Calculated properties

We ran r2SCAN+rVV10 on monoclinic MnSr5S6 (#12) and found that its hole mass (at 14° from a) is 7.6 m_e, its hole mass (along b) is 21 m_e and its hole mass (at 14° from the normal to the ab plane) is 29 m_e.
We ran r2SCAN meta-GGA on tetragonal Ru2Si3 (P-4c2) and found that its hole mass (in the ab plane) is 0.74 m_e and its hole mass (along c) is 0.22 m_e. Experimentally, Ru2Si3 (orthorhombic, Pbcn) has a hole mass of 7.5 m_e (derived from temperature dependence of transport, Hall mobility and Seebeck) and a hole mass of 7.5 m_e (Hall mobility and Seebeck).
When KCo2CrCl8 (R-3) is calculated with r2SCAN+U+rVV10, the hole mass (in the ab plane) is 4.6 m_e and the hole mass (along c) is 37 m_e.
We ran r2SCAN meta-GGA on monoclinic HgGd2O4 (#12) and found that its hole mass (at 8° from a) is 3.7 m_e, its hole mass (along b) is 5.7 m_e and its hole mass (at 8° from the normal to the ab plane) is 11 m_e.
When rhombohedral DySm3Li4Te8 (#166) is calculated with r2SCAN+rVV10, the hole mass (in the ab plane) is 1.4 m_e and the hole mass (along c) is 0.25 m_e.
We ran r2SCAN+rVV10 on Li2ScGaBr6 (R3) and found that its hole mass (in the ab plane) is 2.5 m_e and its hole mass (along c) is 7.0 m_e.
We ran r2SCAN meta-GGA on Ba2BiGaO6 (R-3m) and found that its hole mass (in the ab plane) is 2.2 m_e and its hole mass (along c) is 5.1 m_e.
We ran r2SCAN meta-GGA on Ac2BrF5 (Immm) and found that its hole mass (along b) is 4.5 m_e, its hole mass (along c) is 11 m_e and its hole mass (along a) is 14 m_e.
We ran r2SCAN meta-GGA on orthorhombic InLaO3 (#74) and found that its hole mass (along a) is 0.54 m_e, its hole mass (along c) is 0.81 m_e and its hole mass (along b) is 36 m_e.
We ran r2SCAN meta-GGA on rhombohedral ZrTm3Li3S8 (#166) and found that its hole mass (in the ab plane) is 2.1 m_e and its hole mass (along c) is 0.51 m_e.
We ran r2SCAN meta-GGA on monoclinic Ag2P2O7 (#12) and found that its hole mass (along b) is 0.77 m_e, its hole mass (at 35° from the normal to the ab plane) is 2.8 m_e and its hole mass (at 35° from a) is 8.3 m_e.
We ran r2SCAN+rVV10 on orthorhombic ZnGdCsSe3 (#63) and found that its hole mass (along a) is 0.30 m_e, its hole mass (along c) is 3.0 m_e and its hole mass (along b) is 4.3 m_e.
We ran r2SCAN+U+rVV10 on NaAgFeBr5 (C2/c) and found that its hole mass (at 3° from c) is 1.1 m_e, its hole mass (along b) is 7.4 m_e and its hole mass (at 3° from the normal to the bc plane) is 10 m_e.
We ran r2SCAN+rVV10 on monoclinic C2H5BrN6PbS (#14) and found that its hole mass (along b) is 2.6 m_e, its hole mass (at 20° from the normal to the ab plane) is 10 m_e and its hole mass (at 11° from [10−1]) is 28 m_e.
We ran r2SCAN meta-GGA on trigonal CdMg2As2 (#156) and found that its hole mass (in the ab plane) is 1.3 m_e and its hole mass (along c) is 0.18 m_e.
When orthorhombic InY2O4Br (#63) is calculated with r2SCAN meta-GGA, the hole mass (along a) is 1.5 m_e, the hole mass (along c) is 3.5 m_e and the hole mass (along b) is 5.8 m_e.
We ran r2SCAN+rVV10 on monoclinic PuU2Rb3Te6 (#12) and found that its hole mass (along b) is 26 m_e.
When 4H-SiC is calculated with r2SCAN meta-GGA, the hole mass (in the ab plane) is 1.2 m_e and the hole mass (along c) is 1.4 m_e. In the lab, SiC (P63mc) shows a hole mass of 0.66 m_e (4H, in the basal plane, uppermost valence band, optically detected cyclotron resonance) and a hole mass of 1.75 m_e (4H, along c, 298 K).
We ran r2SCAN+U on triclinic V4MnO12 (#1) and found that its hole mass (at 5° from [1−10]) is 7.4 m_e and its hole mass (at 3° from [110]) is 9.7 m_e.
We ran r2SCAN meta-GGA on orthorhombic Li2C2 (#71) and found that its hole mass (along b) is 0.94 m_e, its hole mass (along c) is 6.0 m_e and its hole mass (along a) is 6.2 m_e.
We ran r2SCAN+rVV10 on monoclinic UNaCl4 (#12) and found that its hole mass (along b) is 3.4 m_e.
We ran r2SCAN+rVV10 on Mg2AtBr3 (P-3m1) and found that its hole mass (in the ab plane) is 1.1 m_e and its hole mass (along c) is 13 m_e.
When monoclinic GaYCs2Br6 (#14) is calculated with r2SCAN+rVV10, the hole mass (at 20° from the normal to the bc plane) is 0.79 m_e, the hole mass (at 20° from c) is 0.81 m_e and the hole mass (along b) is 0.89 m_e.
When orthorhombic ZrAg2Fr2Se4 (#21) is calculated with r2SCAN+rVV10, the hole mass (along a) is 0.63 m_e, the hole mass (along c) is 0.70 m_e and the hole mass (along b) is 12 m_e.
We ran r2SCAN+rVV10 on triclinic C17H9ClN2O2 (#2) and found that its hole mass (at 16° from [10−1]) is 3.3 m_e and its hole mass (at 15° from the normal to the ac plane) is 37 m_e.
When hexagonal ordered W0.25Mo0.75Te0.5Se1.5 (#187) is calculated with r2SCAN+rVV10, the hole mass (in the ab plane) is 0.64 m_e.
We ran r2SCAN meta-GGA on BaCoOS (Cmcm) and found that its hole mass (along c) is 2.5 m_e, its hole mass (along a) is 7.1 m_e and its hole mass (along b) is 11 m_e.
When monoclinic AcIO5 (#15) is calculated with r2SCAN meta-GGA, the hole mass (at 4° from the normal to the bc plane) is 3.1 m_e, the hole mass (along b) is 4.8 m_e and the hole mass (at 4° from c) is 12 m_e.
We ran r2SCAN+rVV10 on rhombohedral PbSrNa2Cl6 (#146) and found that its hole mass (in the ab plane) is 5.2 m_e and its hole mass (along c) is 17 m_e.
When trigonal CdLaKCl6 (#163) is calculated with r2SCAN+rVV10, the hole mass (in the ab plane) is 17 m_e and the hole mass (along c) is 11 m_e.
When triclinic C16H12N8S2 (#2) is calculated with r2SCAN+rVV10, the hole mass (along [101]) is 3.8 m_e and the hole mass (at 10° from [110]) is 9.2 m_e.
When Na3Sr3AlAs4 (P63mc) is calculated with r2SCAN+rVV10, the hole mass (in the ab plane) is 1.4 m_e and the hole mass (along c) is 0.29 m_e.